DFT results

With DFT (PBEsol), we obtain for diffusion of the pair of substitutional S and a vacancy on Ru sites along the Σ7 (321)[-111] symmetric tilt grain boundary in CsCl-type RuAl (remark: not checked against measurements; the defect's lowest form includes an antisite, and might come apart) an energy of the defect at the boundary minus that of the same defect in bulk RuAl of -1.57 eV.